HSE06@PBE gives Sn₂F₃I [Cmcm, No. 63] (+1% uniaxial strain along [100]) a calculated smallest direct gap of 3.231 eV.